CeOs2Si2 (I4/mmm) | GGA-PBEsol | density of states within about 0.2 eV of the Fermi energy: 1.048 states/eV per atom